First-principles data

Compound, Space group, Theory, Remark, Highest Γ-point phonon frequency [1/cm]
orthorhombic MoWC, P2_12_12, DFT-PBEsol, without LO-TO splitting, 747
monoclinic ordered Mg0.25Cd0.25Zn0.5Te, Cm, DFT-PBE, without LO-TO splitting, 250
rhombohedral Li2GeWO6, R-3, PET-OMAD-S (machine-learned potential), without LO-TO splitting, 888
monoclinic ordered Mg0.5Zn0.5Br2, P2/m, PET-MAD-S 1.6+D3(BJ) (machine-learned potential), without LO-TO splitting, 287
tetragonal TiLuN2, P4/mmm, MACE-MPA-0 (machine-learned potential), without LO-TO splitting, 563
Hf2WTiC4, C2/m, DFT-PBE, without LO-TO splitting, 707
rhombohedral ordered In0.5Ga0.5S, R3m, PBE+D3(BJ), without LO-TO splitting, 328
monoclinic InSc5N6, C2/m, DFT-PBE, without LO-TO splitting, 607
rhombohedral ZnSiN2, R3m, PET-OMAD-S+D3(BJ) (machine-learned potential), without LO-TO splitting, 1023
trigonal NiCuTe2, P-3m1, DFT-PBE, without LO-TO splitting, 176
AuCu3Sn4, C2/m, DFT-PBEsol, without LO-TO splitting, 225
monoclinic Ge2BiSbTe5, Cm, DFT-PBE, without LO-TO splitting, 161
orthorhombic Ta2BaO6, Pbam, DFT-PBEsol, without LO-TO splitting, 825
orthorhombic Zn2SiO4, Pbam, rigid-ion Morse (force field), without LO-TO splitting, 902
MgGeN2, R3m, DFT-PBEsol, without LO-TO splitting, 822
orthorhombic W2VSi6, Fmmm, SevenNet-0 (machine-learned potential), without LO-TO splitting, 372
monoclinic InSb3Te6, Pm, PET-OMAD-S+D3(BJ) (machine-learned potential), without LO-TO splitting, 164
tetragonal Ag2NaSbS4, I-42m, DFT (LDA), without LO-TO splitting, 360
rhombohedral ordered PbS0.8Se0.2, R-3m, PET-OMat-S (machine-learned potential), without LO-TO splitting, 222
monoclinic ordered AlP0.2As0.8, Cm, PET-MAD-S 1.6 (machine-learned potential), without LO-TO splitting, 415
tetragonal Mo2W2Ta, I4/mmm, EAM (force field), without LO-TO splitting, 216
orthorhombic WTa3N4, Imm2, MACE-MPA-0 (machine-learned potential), without LO-TO splitting, 482
rhombohedral ordered InP0.5Sb0.5, R3m, DFT-PBE, without LO-TO splitting, 282
BaTiNi2Sb2, R3m, MACE-MPA-0 (machine-learned potential), without LO-TO splitting, 237
Mo2AsP, Pmn21, SevenNet-0 (machine-learned potential), without LO-TO splitting, 345
tetragonal NiPtGeSi, P4mm, DFT-PBE, without LO-TO splitting, 285
TaNbC2, P-6m2, MACE-MPA-0 (machine-learned potential), without LO-TO splitting, 683
orthorhombic MoW2Si6, Fmmm, SevenNet-0 (machine-learned potential), without LO-TO splitting, 352
orthorhombic WTiO5, Pmn2_1, DFT-PBEsol, without LO-TO splitting, 978
Au2CuSn3, P-3m1, DFT-PBEsol, without LO-TO splitting, 211
FePtGeSi, P21, DFT-PBE, doubtful; without LO-TO splitting, 419
tetragonal CuAgCeGe2, I-4m2, MACE-MPA-0 (machine-learned potential), without LO-TO splitting, 235